[PBE] Hf₃NbFe₈ (space group P3m1, no. 156), -1.6% strain applied along the [0001] axis: magnetic moment = 0.95 μB/atom
[PBEsol] NbP (space group I4₁md, no. 109), (110) in-plane biaxial strain of -2%: wavenumber of the lowest-lying optical phonon at the Brillouin zone centre (negative if imaginary) = 192.3 cm⁻¹
[PBE] PbAl₂ZrO₆ (space group R32, no. 155): electron band mass = 1.31 m_0
[PBEsol] InSc₂AlSe₆ (space group R3, no. 146): volume per atom = 23.3 Å³/atom
[HSE06+D3(BJ)] zinc-blende GaN (space group F4̄3m, no. 216): computed lowest direct band-gap energy E_dir = 2.789 eV; vs experimental value: band gap = 3.27 eV (zincblende, direct)
[PBE+D3(BJ)] WSTe (space group R3m, no. 160), sheared by +0.75% between the [0001] and [11̄00] axes: wavenumber of the lowest-lying optical phonon at the Brillouin zone centre (negative if imaginary) = 152.1 cm⁻¹
[rigid-ion Morse (force field)] Sr2ZrSnO6 (space group Pmm2) (remark: doubtful): volume per atom = 14.0 Å³/atom
[PBE] CaGa2 (space group P63/mmc), at 1 GPa: change in cell volume = -2.023 %